DFT results

A thin (110)-oriented layer of ZnCoFe (about 10 Å thick, with Ni for the outermost Co) was studied in PBEsol, where its work function equals 4.9 eV.
Within HSE06, the Cu<sub>2</sub>PtFe(110) surface [#99] (7.6 Å film) is found to have a work function of 4.7 eV.
The (001) surface of BaCuSe2 [P4/nmm] (9.4 Å film) was studied in PBEsol, where its work function equals 4.9 eV.
Within r2SCAN+SOC, the Cu<sub>2</sub>RhBa(11-20) surface [#160] (4.3 Å film) is found to have a work function of 3.4 eV.
Within BLYP, the NiLaAs<sub>2</sub>(100) surface [#129] (7.9 Å film) is found to have a work function of 3.0 eV.
The (101) surface of Hf2Cu2Ga [P4/mbm] (13.2 Å film) was studied in r2SCAN+SOC, where its work function equals 3.7 eV.
Within LDA, the YB<sub>6</sub>(110) surface [#221] (14.4 Å film) is found to have a work function of 5.4 eV. Measurements on YB6 (Pm-3m) find a work function of 2.22 eV (thermionic emission).
Within PBEsol, the (001) surface of UMoC2 [Pnma] (16.5 Å film) is found to have a work function of 4.8 eV.
the Cr<sub>3</sub>V(001) surface [#63] (4.0 Å film) was studied in LDA, where its work function equals 4.9 eV.
The (010) surface of Cu2Ni3Sn2 [Cm] (5.8 Å film) was studied in LDA, where its work function equals 4.3 eV.
Within rev-vdW-DF2, a thin (110)-oriented layer of Zr<sub>2</sub>AsN (about 8 Å thick ({100} on the underlying cubic axes)) is found to have a work function of 3.8 eV.
Within HSE06, a (001) film of PtNi2 (about 11 Å thick) (remark: doubtful: the cells may be in different spin or electronic states, so their differences needn't come from the stated change) is found to have a work function of 4.9 eV.
The (010) surface of NbWMo4 [Cmm2] (4.5 Å film) was studied in HSE06, where its work function equals 4.5 eV.
the L12 Al<sub>3</sub>Zr(111) surface (11.8 Å film) was studied in HSE06, where its work function equals 4.4 eV. When Al3Zr (phase not stated) is measured, the work function is 3.31 eV (1400 K, approximate).
The (010) surface of V3WRu2 [Cmmm] (19.1 Å film) was studied in HSE06, where its work function equals 4.8 eV.
the RhIr<sub>2</sub>Mg<sub>6</sub>(0001) surface [#164] (8.4 Å film) was studied in r2SCAN, where its work function equals 3.2 eV.
the Pd<sub>4</sub>ScAs<sub>2</sub>(001) surface [#136] (6.0 Å film) was studied in PBEsol, where its work function equals 4.5 eV.
The (11-20) surface of MgSc4AgZn2 [R-3m] (11.9 Å film) was studied in HSE06, where its work function equals 3.9 eV.
the IrLaSbO(100) surface [#129] (8.4 Å film) was studied in PBEsol, where its work function equals 3.6 eV.
the ZnCa<sub>3</sub>Sr(010) surface [#8] (6.2 Å film) was studied in HSE12s, where its work function equals 2.8 eV.
the Ti<sub>2</sub>Ge(101) surface [#140] (3.9 Å film) was studied in LDA, where its work function equals 4.0 eV.
Within r2SCAN, the (001) surface of Ir5Rh4 [Immm] (5.7 Å film) is found to have a work function of 5.3 eV.
Within r2SCAN, the CuSbSe(100) surface [#31] (7.7 Å film) is found to have a work function of 4.7 eV.
Within HSE06, the Sn<sub>3</sub>Ag<sub>8</sub>(100) surface [#12] (9.1 Å film) is found to have a work function of 4.2 eV.
Within r2SCAN, the CrNb<sub>2</sub>ZrC<sub>4</sub>(11-20) surface [#160] (4.7 Å film) (remark: doubtful) is found to have a work function of 3.9 eV.
Within r2SCAN, the P<sub>S</sub> defect (2-fold site) in a sheet of Sn<sub>2</sub>S<sub>3</sub> (1 in 18) is found to have a work function of 5.3 eV.
the YAsSe(010) surface [#62] (5.8 Å film) was studied in r2SCAN, where its work function equals 4.7 eV.
Within HSE06, the Al<sub>4</sub>PtRh<sub>3</sub>(110) surface [#123] (4.1 Å film) is found to have a work function of 4.8 eV.
An isolated sheet of Ta<sub>2</sub>CSb<sub>2</sub> [#166] (2 layers) was studied in r2SCAN+rVV10 (remark: doubtful), where its work function equals 4.5 eV.
the Ni<sub>4</sub>CaSi<sub>6</sub>(001) surface [#121] (12.6 Å film) was studied in MS-PBEl, where its work function equals 4.1 eV.
Within LDA, the (100) surface of CaRuSn [P4/nmm] (6.8 Å film) is found to have a work function of 3.8 eV.
The (100) surface of Mg2Pd5Al [Pbam] (8.1 Å film) was studied in PBEsol, where its work function equals 4.2 eV.